Q: What does r2SCAN give for the (110) surface of MoCoSi (space group F-43m) (5.9 Å film) (remark: doubtful: it includes the strain energy of another functional's geometry)?
A: The specific surface energy is 2.20 J/m^2.

Task: estimate the PET-OMat-S (machine-learned potential) result for the (110) surface of GaInPt (space group F-43m) (d_slab = 4.4 Å).
Answer: specific surface energy 0.69 J/m^2

Task: estimate the PBE result for the (100) surface of α-cristobalite SiO2 (d_slab = 7.6 Å).
Answer: specific surface energy 0.53 J/m^2
When SiO2 (amorphous) is measured, the mean surface energy is 0.26 J/m² (296 K, total surface energy (enthalpy), heat of solution).

Task: estimate the MEAM (force field) result for the (11-20) surface of NbC (space group P63/mmc) (d_slab = 6.2 Å).
Answer: specific surface energy 2.46 J/m^2
In the lab, NbC (Fm-3m) shows a mean surface energy of 2.35 J/m².

Task: estimate the PBE result for the (110) surface of AgSe (space group F-43m) (d_slab = 12.4 Å) (remark: doubtful: it includes the strain energy of another functional's geometry).
Answer: specific surface energy 0.27 J/m^2

Task: estimate the PET-OMat-S (machine-learned potential) result for the (100) surface of NiPdGe2 (space group Pmn21) (d_slab = 3.6 Å).
Answer: specific surface energy 0.92 J/m^2

Task: estimate the PBEsol result for the (100) surface of ThPt2Si2 (space group P4/nmm) (6.4 Å film).
Answer: specific surface energy 1.70 J/m^2

Task: estimate the LDA result for the (11-20) surface of PtCrTe2 (space group P-3m1) (d_slab = 6.2 Å) (remark: doubtful: it includes the strain energy of another functional's geometry).
Answer: specific surface energy 0.69 J/m^2

Task: estimate the PBEsol result for the (11-20) surface of hexagonal CdSe (d_slab = 6.4 Å).
Answer: specific surface energy 0.33 J/m^2

Q: What does PBE give for the (11-20) surface of AlInPAs (space group R3m) (d_slab = 16.3 Å) (remark: doubtful: it includes the strain energy of another functional's geometry)?
A: The specific surface energy is 0.49 J/m^2.

Task: estimate the PET-OMat-S (machine-learned potential) result for the (100) surface of orthorhombic TiNiSi (space group Pnma) (6.1 Å film).
Answer: specific surface energy 2.46 J/m^2

Q: What does PET-OMat-S (machine-learned potential) give for the (10-10) surface of TaSiC2 (space group P63mc) (d_slab = 8.3 Å)?
A: The specific surface energy is 1.42 J/m^2.